Calculated properties

OH-terminated α-cristobalite SiO<sub>2</sub>(101) with 4.9 single Si-OH groups per nm², band of the O-H stretch of OH bonded to Hf (the 2nd highest in wavenumber of 3 such; one mode per cell) at the reacting site before the step Hf-O-H* + TiCl4 → Hf-O-TiCl3* + HCl (earlier: HfCl4 binds at O-H and loses Cl as HCl, then H2O replaces the grafted group's Cl with OH, releasing HCl (three times)), supercell cross-section 1.6 nm²
functional: rev-vdW-DF2
remark: not checked against measurements
infrared band strength per cell for out-of-plane polarisation: 0.6 km/mol